Computed values

Ba2PoO4 (space group #139) by DFT-r2SCAN -> energy above the hull (EAH) 4 meV per atom, E_coh per atom 4.71 eV/atom, theoretical density 6.92 g cm⁻³, formation enthalpy with spin-orbit coupling -2.103 eV/atom